{"formula": "hydroxylated monoclinic HfO2(-111) slab with a terminal OH density of 2.3 nm⁻² and a bridging OH density of 2.3 nm⁻²", "case": "reaction O-H* + HfCl4 → O-HfCl3* + HCl at a full inhibitor layer of butanethiol (bound by BuSH + OH* → C4H9S* + H2O; 3.8 per nm²), less one molecule per cell,, 1.31 nm² surface unit cell", "xc": "rev-vdW-DF2//r²SCAN+rVV10", "remark": "not checked against measurements; from a constrained structure, not a true saddle", "TS energy relative to separated reactants [eV]": -1.03, "surface reaction barrier starting from the adsorbed state [eV]": 0.62, "inhibitor-induced shift in transition-state energy (inhibited minus uninhibited surface, each at its best site) [eV]": 0.93}